A full inhibitor layer of trichloro(propyl)silane (bound by Si(nPr)Cl3 → SiC3H7* + 3 Cl*) on bare W(110) (1.48 nm² cell, 1.3 molecules per nm²) was studied in optB88-vdW//r²SCAN+rVV10 (remark: r2SCAN+rVV10 missed its lab check on layers' densities and losses), where its mean reaction energy per molecule equals -4.71 eV and its reaction energy of putting back the most weakly held molecule equals -4.79 eV.
A full inhibitor layer of benzenethiol (bound by PhSH + OH* → C6H5S* + H2O) on amorphous HfO2 surface with an OH density of 6.7 nm⁻² (1.19 nm² cell, 4.2 molecules per nm²) was studied in r²SCAN+rVV10 (remark: this method missed its lab check on layers' densities and losses; one patch of a glass that a learned potential made; the full layer is unfavourable at 200 °C and 100 Pa), where its mean reaction energy per molecule equals 0.01 eV and its reaction energy of putting back the most weakly held molecule equals 0.39 eV.
Within ωB97M-V//r²SCAN+rVV10, a full inhibitor layer of p-toluidine (bound by toluidine + OH* → C7H8N* + H2O) on amorphous SiO2 surface with an OH density of 4.1 nm⁻² (1.45 nm² cell, 3.4 molecules per nm²) (remark: r2SCAN+rVV10 missed its lab check on layers' densities and losses; one patch of a glass that a learned potential made; the full layer is unfavourable at 200 °C and 100 Pa; the slab has a lower form; this layer may not form) is found to have a mean reaction energy per molecule of 0.01 eV and a reaction energy of putting back the most weakly held molecule of -0.09 eV.
Within r²SCAN+rVV10, a full inhibitor layer of HCOOH (bound by HCOOH → CHO2* + ½ H2) on clean molybdenum (110) surface (1.54 nm² cell, 7.2 molecules per nm²) (remark: this method missed its lab check on layers' densities and losses; the full layer is bonded otherwise than a lone molecule) is found to have a mean reaction energy per molecule of -2.25 eV and a reaction energy of putting back the most weakly held molecule of -2.25 eV.